DFT results

r²SCAN predicts that interstitial Ar in Ti2N (space group P42/mnm) (another low site, Ar next to 8 Ti and 4 N, 1.93 Å from the nearest ideal Ti site) has a lowest of the three local vibrational mode energies of Ar (host atoms fixed) of 24 meV, a second-lowest of the three local vibrational mode energies of Ar (host atoms fixed) of 44 meV and a highest of the three localised-mode energies of argon (frozen host) of 44 meV.